DFT results

Task: estimate the MACE-MPA-0 (machine-learned potential) result for Ba4Sr6PdPt [Pmmm] (1 + 1 superlattice).
Answer: bulk modulus K 15 GPa